First-principles data

Calculations on an In atom (with a share of the trapped electrons; neighbours O at 2.11, 2.19, 2.23 and 2.33 Å; nearest metal Ga at 2.85 Å; 2.25 Å from the defect) at an O vacancy (charge 0; the missing O was bonded to 2 In, 1 Ga and 1 Zn; nearest metals Ga at 1.5 Å, Zn at 2.2 Å, In at 2.3 Å, In at 2.8 Å and Ga at 3.3 Å) in a-InGaZnO4 (cooling rate 270 K/ps) with r²SCAN (remark: such values missed their lab check, which had only other elements; a learned potential made the glass) yield a quadrupole coupling C_Q of ¹¹⁵In of -183 MHz and a field-gradient asymmetry η of 0.33.